We ran PBEsol+DMFT on Co2TiAl [P4/mmm] and found that its largest screened d-shell local moment in the paramagnetic phase is 0.286 μ_B, its maximum short-time (τ = 0) d-shell moment is 1.594 μ_B and its m*/m_band is 1.559. When Ag2 Ca1 S4 Si1 [I-42m] is calculated with PBEsol (remark: without LO-TO splitting), the highest phonon wavenumber at q = 0 (without LO–TO splitting) is 502 cm-1. When Ca6 S5 Te1 [C2/m] is calculated with evGW@r²SCAN, the theoretical VBM–CBM gap is 4.25 eV. We ran PET-OMat-S (machine-learned potential) on As1 Au1 Si1 [R3m] and found that its c44 is 11.52 GPa and its Poisson's ratio ν_H in the Hill approximation is 0.302.